Computed values

Within HISS, V_O + N near the interface of amorphous SiO2 on single-layer MoS2 (1.8 Å into the amorphous SiO2 from interface 1) (remark: one site in one model; the same calculation in HSE06 missed its lab check) is found to have a (0/-1) charge transition level above the VBM of monolayer MoS2 of 1.28 eV.
Within HSE06+D3(BJ), a •O=Al2 center near the interface of a-Al2O3 with single-layer MoS2 (1.3 Å into the amorphous Al2O3 from interface 1) (remark: one site in one model; a metastable level; the defect moves or rebonds away from this site; this method missed its lab check) is found to have a (0/-1) charge transition level above the VBM of monolayer MoS2 of 0.37 eV.